Computed values

NbP2Se7 in F222, no. 22 / r2SCAN+rVV10 / heat of formation: -0.3 eV atom⁻¹
URuIr2 in P4/mmm, no. 123 / DFT (r2SCAN) / heat of formation: -0.6 eV atom⁻¹
Sn4Si in P4_1, no. 76 / DFT (r2SCAN) / heat of formation: 0.1 eV atom⁻¹
HfMoO5 in P4/n, no. 85 / r2SCAN+rVV10 / heat of formation: -2.8 eV atom⁻¹